1. BaNi(SeO$_3$)$_2$ (space group Pnma): r2SCAN+U max. atomic-sphere spin moment m$_s$ 1.72 μB, stabilization energy of the best altermagnetic state over the best competing magnetic state -3.6 meV per magnetic atom
2. MgFe(SeO$_4$)$_2$ (space group I$\bar{4}$m2): r2SCAN+U max. atomic-sphere spin moment m$_s$ 3.56 μB
3. CoRh6Pt (space group P4/mmm): r2SCAN max. atomic-sphere spin moment m$_s$ 2.28 μB
4. K3NaOs2O8 (space group P-3m1): r2SCAN max. atomic-sphere spin moment m$_s$ 0.66 μB
5. V$_3$Zn (space group Cmmm): r2SCAN max. atomic-sphere spin moment m$_s$ 0.56 μB
6. ThCr2Ge2 (space group I4/mmm): r2SCAN max. atomic-sphere spin moment m$_s$ 3.17 μB
7. CuAl$_2$O$_4$ (space group I4$_1$/amd): r2SCAN+U max. atomic-sphere spin moment m$_s$ 0.75 μB
8. CaNiPt$_3$B (space group Cmmm): r2SCAN max. atomic-sphere spin moment m$_s$ 0.77 μB
9. CaCuGe$_2$O$_6$ (space group P2$_1$/c): r2SCAN+U max. atomic-sphere spin moment m$_s$ 0.72 μB, stabilization energy of the best altermagnetic state over the best competing magnetic state -3.9 meV per magnetic atom
10. FeIr$_5$ (space group Cmmm): r2SCAN max. atomic-sphere spin moment m$_s$ 3.19 μB
11. V6AlSn (space group Pm-3): r2SCAN max. atomic-sphere spin moment m$_s$ 1.32 μB
12. Li$_7$Co$_5$O$_{12}$ (space group P$\bar{1}$): r2SCAN+U max. atomic-sphere spin moment m$_s$ 0.94 μB
13. V3RhAu (space group I4mm): r2SCAN max. atomic-sphere spin moment m$_s$ 0.76 μB
14. TiMn$_2$As$_4$ (space group C2/m): r2SCAN max. atomic-sphere spin moment m$_s$ 3.18 μB
15. V8MoCr2 (space group C2/m): r2SCAN max. atomic-sphere spin moment m$_s$ 1.35 μB
16. CaVO$_2$ (space group R$\bar{3}$m): r2SCAN+U max. atomic-sphere spin moment m$_s$ 2.20 μB